DFT-HSE06 run on In4Co intermetallic (space group No. 139) finished: volume = 21.7 Å³ per atom
DFT-PBEsol run on MgS3Se3Zn5 (space group No. 156), -1.2% equibiaxial strain in (0001) finished: volume = 21.0 Å³ per atom
PBEsol+D3(BJ) run on sodium lithium bismuth bromide (NaLi2BiBr6) (space group No. 148) finished: volume = 26.6 Å³ per atom
MACE-MPA-0 (machine-learned potential) run on Cd2HfSnO6 (space group R3), -1.5% biaxial strain in the (0001) plane finished: volume = 12.7 Å³ per atom
DFT-PBEsol run on KRb3Sr4Bi4 intermetallic (space group No. 107), +3.6% equibiaxial strain in (001) finished: volume = 47.6 Å³ per atom
HISS run on Pb5Se4Te (space group No. 166), pressurized to 6 GPa finished: volume = 27.4 Å³ per atom
MACE-MPA-0 (machine-learned potential) run on AgLaYAl (space group F-43m) finished: volume = 26.1 Å³ per atom
GFN1-xTB (tight binding) run on Ga4P2AsSb (space group P3m1), +1% uniaxial strain along [1-100] finished: volume = 24.4 Å³ per atom